## the reaction cyclo[C(C)CHCHCHCH]* → cyclo[C(C)CCHCHCH]* + H* on Ir(111)
rev-vdW-DF2 results
remark: this method missed its lab check
activation barrier relative to the adsorbed reactant: 0.98 eV

## the reaction cyclo[C(CH2CH3)(SiI2)CHCHCHCH]* → cyclo[C(CH2CH3)(SiI)CHCHCHCH]* + I* on Si-terminated CoSi2(111)
r²SCAN+rVV10//rev-vdW-DF2 results
remark: the same calculation in rev-vdW-DF2 missed its lab check; the saddle has no imaginary mode on a rigid slab; the top lies below the separated reactants or products
activation barrier relative to the adsorbed reactant: -0.03 eV

## decomposition of chemisorbed OH into hydrogen and oxygen adatoms on Rh(111) pre-covered with 11.9 oxygen atoms per nm², 1.01 nm² cell
r²SCAN+rVV10//rev-vdW-DF2 results
remark: the same calculation in rev-vdW-DF2 missed its lab check on clean surfaces' barriers; the slab's lower magnetic state isn't used
activation barrier relative to the adsorbed reactant: 1.47 eV
Ea,rev (from separately adsorbed products): 1.02 eV
transition-state energy relative to that on the clean surface, both referenced to the gas phase: 1.22 eV

## SiH2Cl2* → SiH2Cl* + Cl* on the Si-terminated tetragonal WSi2(112) surface
RPBE//rev-vdW-DF2 results
remark: the reactant is unbound in this method, so this means little
activation barrier relative to the adsorbed reactant: 0.61 eV

## the reaction Ta(NH)I2* → TaI2* + NH* on N-terminated ε-TaN(10-11)
rev-vdW-DF2 results
remark: this method missed its lab check; the saddle has no imaginary mode on a rigid slab
activation barrier relative to the adsorbed reactant: 0.93 eV

## dissociation of adsorbed SiH3CH3 into adsorbed CH3 and SiH3 on the Si-terminated Mo3Si(110) surface
r²SCAN+rVV10//rev-vdW-DF2 results
remark: the same calculation in rev-vdW-DF2 missed its lab check
activation barrier relative to the adsorbed reactant: 0.88 eV
apparent activation barrier, referenced to the gas-phase reactant: -0.66 eV

## elementary step cyclo[CH(SiI3)CHCHCHCH]* → C5H5* + SiI3* on TiSi(210) (Si termination, cell axes b < c < a)
optB88-vdW//rev-vdW-DF2 results
remark: the same calculation in rev-vdW-DF2 missed its lab check; close to its periodic image, so may depend on the cell's size
activation barrier relative to the adsorbed reactant: 0.58 eV
apparent activation barrier, referenced to the gas-phase reactant: -1.67 eV

## splitting of CHCC* into CH* + C2* on the mixed aluminum/rhodium-terminated RhAl(110) surface
rev-vdW-DF2 results
remark: this method missed its lab check
activation barrier relative to the adsorbed reactant: 1.34 eV

## CHCHCHC(ads) → CCHCHC(ads) + H(ads) on the Mo(110) surface
optB88-vdW//rev-vdW-DF2 results
remark: the same calculation in rev-vdW-DF2 missed its lab check
activation barrier relative to the adsorbed reactant: 0.70 eV

## reaction AlH3(N(CH3)3)* → AlH2(N(CH3)3)* + H* on Al/Sc-terminated Al3Sc(111) precovered with 10.3 Sc per nm², 1.16 nm² cell
RPBE//rev-vdW-DF2 results
remark: it may split as it lands; the saddle has no imaginary mode on a rigid slab
activation barrier relative to the adsorbed reactant: 0.10 eV

## the reaction CH3CH2CH* → CH3CH2C* + H* on Al-terminated Al3Ti(110)
rev-vdW-DF2 results
remark: this method missed its lab check
activation barrier relative to the adsorbed reactant: 0.49 eV

## reaction Al(CH3CH(CH2)CH3)(dmap)* → Al(CH3CH(CH2)CH3)* + dmap* on Al/Ni-terminated NiAl(110), dmap: 1-dimethylamino-2-propoxide
r²SCAN+rVV10//rev-vdW-DF2 results
remark: the same calculation in rev-vdW-DF2 missed its lab check; the saddle has no imaginary mode on a rigid slab; a much lower path may exist; DFT didn't follow the whole path
activation barrier relative to the adsorbed reactant: 1.43 eV

## MoSi2(10-11) surface reaction SiCl4* → SiCl3* + Cl* (hexagonal crystal structure, Si-terminated slab)
rev-vdW-DF2 results
remark: this method missed its lab check
activation barrier relative to the adsorbed reactant: 0.79 eV
apparent activation barrier, referenced to the gas-phase reactant: 0.37 eV

## SiCl3OC(CH3)(CHC(CH3)(O))* → SiCl2OC(CH3)(CHC(CH3)(O))* + Cl* on the Si-terminated PtSi(011) surface (b < a < c)
RPBE//rev-vdW-DF2 results
remark: a lower, chelated state may have been missed
activation barrier relative to the adsorbed reactant: 1.18 eV

## on Cu(111), the step Cu(P(CH3)3)(a) → Cu(a) + P(CH3)3(a)
r²SCAN+rVV10//rev-vdW-DF2 results
remark: the same calculation in rev-vdW-DF2 missed its lab check
activation barrier relative to the adsorbed reactant: 0.63 eV

## dissociation of adsorbed CH2OH into adsorbed CH2 and OH on the Si-terminated NiSi2(111) surface
RPBE//rev-vdW-DF2 results
activation barrier relative to the adsorbed reactant: 0.95 eV